DFT results

With DFT (r2SCAN), we obtain for an In atom (with a share of the trapped electrons; neighbours O at 2.12, 2.24, 2.30, 2.47 and 2.52 Å; nearest metal In at 3.07 Å; 2.64 Å from the defect) at interstitial H (charge -1; as a hydroxyl; nearest metals In at 2.3 Å, Zn at 2.5 Å, In at 2.6 Å, Zn at 2.8 Å and In at 2.9 Å) in amorphous mixed oxide of indium, gallium and zinc in the atomic proportions 4:2:3 (remark: a learned potential made the glass; metals trap two of the electrons, and in HSE06 such forms are almost never as stable as charge +1; includes a lasting rearrangement of the glass) a defect-induced increase in the s-electron population of the atom's sphere of 0.16.